First-principles data

According to DFT-PBEsol, orthorhombic TlInCuCl₂Br₂ (No. 63) has an average distance from In to its 9 nearest neighbors of 3.271 angstrom.